Calculated properties

DFT (PBEsol) gives cubic rocksalt (B1) Zn$_{0.67}$Mg$_{0.33}$O doped with tin on 2.08% of the cation sites, charge-balanced by vacancies on 2.08% of the cation sites (cell and ions relaxed to zero stress, single Zn$_{30}$Mg$_{16}$SnO$_{48}$ SQS cell) (remark: the same calculation in r2SCAN+rVV10 missed its lab check) an energy difference from the wurtzite phase, E − E$_{wurtzite}$ of 33.1 meV per formula unit. DFT-LDA predicts that rock salt AlN with Ca on 4.17% of the cation sites and O on 4.17% of the anion sites (stress-free, one quasi-random Al46Ca2N46O2 cell) (remark: the same calculation in r2SCAN+rVV10 missed its lab check) has an energy difference from the wurtzite phase, E − E$_{wurtzite}$ of 208.9 meV per formula unit. DFT (PBEsol) gives rock salt GaN with compensating vacancies on 2.08% of the cation sites and compensating vacancies on 2.08% of the N sites (no applied stress or strain, modeled with a Ga$_{47}$N$_{47}$ cell) (remark: the same calculation in r2SCAN+rVV10 missed its lab check) an energy difference from the wurtzite phase, E − E$_{wurtzite}$ of 749.1 meV per formula unit. r²SCAN+rVV10 gives rock salt AlN with Sc on 16.7% of the cation sites (stress-free, one quasi-random Al40Sc8N48 cell) (remark: this method missed its lab check) an energy difference from the wurtzite phase, E − E$_{wurtzite}$ of 173.5 meV per formula unit.